First-principles data

CoCrMgO₄ (space group Imma, No. 74) was studied in r2SCAN+U, where its magnetic moment equals 0.0 μB per atom.

O₁₃P₂W₃ (space group P2₁/c, No. 14) was studied in r2SCAN+rVV10 (remark: the magnetic order is undecided), where its magnetic moment equals 0.1 μB per atom.